DFT results

crystal & space group & system & functional & remark & result \\
\hline
SnAg₂AsP & P2/m, no. 10 & 1 + 1 superlattice & DFT (LDA) & doubtful: it includes the strain energy of another functional's geometry & formation energy 0.1 eV/atom \\
RuTaGe & Pnma, no. 62 & - & HISS & - & theoretical band gap 0.0 eV \\
BaSbO₃ & C2/m, no. 12 & - & SevenNet-0 (machine-learned potential) & - & highest zone-centre vibration of the computed cell 417.7 cm⁻¹ \\
Pd2NiPtSi2 & P21/m & 4 + 4 superlattice & DFT-r2SCAN & - & volume 14 Å³/atom \\
GdLuCu2Si2 & P-3m1 & 1 + 1 superlattice & DFT-PBEsol & - & formation energy -0.7 eV/atom \\
Ti4NiPt & P4/mmm & 1 + 1 superlattice & LAK & - & theoretical band gap 0.0 eV \\
NbTaLu₂O₈ & P1̄, no. 2 & 2 + 2 superlattice & DFT-HSE06 & - & density 8.756 g/cm³; mean distance to the nearest neighbour 1.944 Å; lattice constant a 6.441 Å; lattice constant b 6.443 Å; lattice constant c 7.579 Å; mean distance from Ta to its 4 nearest neighbours 1.895 Å \\
SnTi₃ & Pmmn, no. 59 & - & MACE-MPA-0 (machine-learned potential) & - & formation energy -0.3 eV/atom \\